Computed values

polar orthorhombic (Pca21) ZrO2 with La on 12.5% of the cation sites and compensating vacancies on 3.12% of the O sites ((001) film at 0% biaxial strain, one quasi-random Zr28La4O62 cell) was studied in r2SCAN (remark: not checked against measurements; the polar phase is strongly distorted), where its unit-cell parameter a equals 5.296 Å, its unit-cell dimension along the b axis equals 5.150 Å and its c lattice parameter equals 5.208 Å.

Within PBEsol, Zr_Si–V_Si defect complex in orthorhombic ZrSi2 (space group Cmcm) (remark: the same calculation in r2SCAN missed its lab check on diffusion in compounds; a lower path may exist) is found to have a migration barrier along the a axis of 2.30 eV, a diffusion activation energy Q along the a axis, defect formation plus migration, stoichiometric composition at 300 °C of 6.54 eV, an activation energy for migration along [010] of 2.49 eV and a b-axis diffusion activation energy, E_f + Em, stoichiometric crystal at 300 °C of 6.73 eV.

The etch step (*Si)2(*SiF)GeF + F(g) → (*Si)(*SiF)GeF2 + *Si• (F• breaking the Ge-Si back bond, from the Ge side) on Si0.5Ge0.5(100)(2×1) with one F per dimer atom (at a site where one Ge atom starts bonded to F at 1.74, Si at 2.40, Si at 2.41, Si at 2.46 Å, 1.22 nm² cell) was studied in RPBE//r2SCAN+rVV10 (remark: not checked against measurements; its electronic state is in doubt; one random arrangement of the alloy), where its reaction energy from the separated reactants to the product equals -2.64 eV.

The etch step (*Si)3Si• + CH3F(g) → (*Si)3SiF + CH3(g) (the dangling bond taking F from CH3F) on Si(111), with one F on each top Si atom (1.15 nm² cell) was studied in HSE06-D3(BJ)//r2SCAN+rVV10 (remark: not checked against measurements), where its binding energy of the reactant on the surface before reaction (negative if bound) equals -0.24 eV, its reaction energy ΔE = E(separated products) − E(separated reactants) equals -0.70 eV, its ΔE_rxn (separated reactants → adsorbed products, before desorption) equals -0.81 eV and its reaction energy of the product desorption step equals 0.11 eV.

Within scalar-relativistic MP2, a pair of neutral Si and Nb atoms in vacuum (lowest electronic state found, spin-unrestricted) (remark: unlike r2SCAN's) is found to have a net number of unpaired electrons at 1.8 Å of 1 and a net number of unpaired electrons at 2 Å of 1.

The etch step (*O)SiF3 + CH3F(g) → *OCH3 + SiF4(g) (CH3F breaking the last Si-O back bond; once the site has reacted with 1 HF) on amorphous SiO2 surface with 4.1 fluorine atoms per square nanometer (at the Si that starts bonded to F at 1.56, F at 1.57, F at 1.57 and O at 1.61 Å, whose 1.61 Å bond breaks, 1.45 nm² cell) was studied in r2SCAN+rVV10 (remark: one patch of a glass that a learned potential made; one site of one small amorphous model; the surface is metastable, as it has a lower form), where its final-state length of the newly formed O–C bond equals 1.43 Å.

Within r2SCAN-D4//ωB97X-D3(BJ), the gas-phase dissociative electron attachment e⁻ + TiCl2(NMe2)2 → TiCl2(NMe2) + NMe2⁻ (remark: not checked against measurements) is found to have a 0 K thermochemical limit for the reaction of 2.79 eV.

the gas-phase reaction SiCl4 + HF → SiFCl3 + HCl was studied in ωB97M(2)//PBE0-D3(BJ), where its heat of reaction at 298 K (ΔH, negative if exothermic) equals -51.8 kJ/mol.

Within HSE06 on r2SCAN geometries, a metal with a share of the trapped electrons at interstitial H (charge -1; with two electrons trapped on metals) in low-density a-InGaZnO4 (ρ = 5.53 g/cm³) (remark: such values missed their lab check, which had only other elements; a learned potential made the glass; some sites may ionize in a larger cell; some sites aren't minima in HSE06; most sites include a lasting rearrangement of the glass; most sites are probably less stable than at charge +1) is found to have a mean magnitude of the ¹¹⁵In quadrupolar coupling constant C_Q over 38 sites where that atom is In of 284 MHz, a ¹¹⁵In C_Q magnitude (min. of 38 In sites) of 117 MHz, an upper end of the range of ¹¹⁵In C_Q magnitudes at 38 indium sites of 598 MHz, a 1σ scatter of absolute ¹¹⁵In C_Q values over 38 sites occupied by In of 103 MHz, a site-averaged magnitude of C_Q for ¹¹⁵In coordinated to 3 O (10 sites) of 326 MHz and a site-averaged magnitude of C_Q for ¹¹⁵In coordinated to 4 O (22 sites) of 266 MHz.

Within PBEsol, polar orthorhombic (Pca21) ZrO2 with Mg on 3.12% of the cation sites and compensating vacancies on 1.56% of the O sites ((111) film at +1% biaxial strain, one quasi-random Zr31MgO63 cell, uniform polarization reversal with oxygen crossing the cation planes, through Pbcm) (remark: the same calculation in r2SCAN+rVV10 missed its lab check; real films switch at far lower fields) is found to have an intrinsic coercive field from max. dE/dP along the path, forward switching of 15.1 MV/cm and an intrinsic switching field from the maximum slope of the energy path, backward of 14.3 MV/cm.

Within HSE06-D3(BJ)//r2SCAN+rVV10, the reaction Mg* + 2 HCl(g) + 2 PMe3(g) → Mg vacancy holding 2 H + MgCl2(PMe3)2(g) at a top Mg atom (originally bonded to 5 O) on bare MgO(100) (1.41 nm² cell) (remark: not checked against measurements) is found to have an overall reaction energy per removed atom of -0.97 eV.

the gas-phase dissociative electron attachment e⁻ + ReOF → ReO⁻ + F was studied in B2GP-PLYP-D3(BJ)//ωB97X-D3(BJ) (remark: not checked against measurements), where its 0 K thermochemical limit for the reaction equals 4.41 eV.